Calculated properties

infinite-layer CaCuO2, neutral Li interstitial defect, 32-atom cell by r2SCAN+D4 => density of states within about 0.4 eV of the Fermi energy 0.156 states/eV per atom